Calculated properties

Q: What does r2SCAN give for a neutral In-on-Ga antisite defect (site 3 of 3) in ordered In$_{0.5}$Ga$_{0.375}$Al$_{0.125}$Sb (No. 8) (simulation box of 32 atoms)?
A: The theoretical electronic gap between occupied and empty levels is 0.108 eV.

Task: estimate the PBEsol result for a P atom occupying a Te lattice site (next to 3 Cd and 1 Hg) in ordered Mg$_{0.2}$Cd$_{0.2}$Hg$_{0.6}$Te (No. 8) (substitution level 1/15).
Answer: theoretical electronic gap between occupied and empty levels 0.000 eV

Q: What does LDA give for HfCrRuAl (F-43m) (remark: doubtful: the moment doesn't fit the electron count, so bands are partly filled on this k-mesh)?
A: The theoretical electronic gap between occupied and empty levels is 0.000 eV.

Task: estimate the optB88-vdW result for a Bi atom occupying a S lattice site (site 3 of 3) in Cu$_{2}$S$_{3}$Sn (No. 9) (substitution level 1/18).
Answer: theoretical electronic gap between occupied and empty levels 0.000 eV

Q: What does SOGGA give for a neutral Cu interstitial in CsMnO6At (P312) (27-atom cell)?
A: The theoretical electronic gap between occupied and empty levels is 0.000 eV.

Task: estimate the HSE06 result for a Ni atom occupying a Li lattice site (next to 3 Bi) in Ba$_{2}$BiLi$_{2}$Sb (No. 187) (substitution level 1/8).
Answer: theoretical electronic gap between occupied and empty levels 0.614 eV, cell spin magnetic moment 1 μB and largest local magnetic moment (spin contribution) 0.870 μB

Task: estimate the mBJ result for a Mn atom occupying a Si lattice site in beta-MoSi$_{2}$ (substitution level 1/18) (remark: doubtful: the moment doesn't fit the electron count, so bands are partly filled on this k-mesh).
Answer: theoretical electronic gap between occupied and empty levels 0.000 eV

Task: estimate the DD-r2SCANH result for S substituting for Cl (12-fold site) in Ba2SrCl6 (P-62m) (8.33% S).
Answer: theoretical electronic gap between occupied and empty levels 3.757 eV, cell spin magnetic moment 1 μB and largest local magnetic moment (spin contribution) 0.518 μB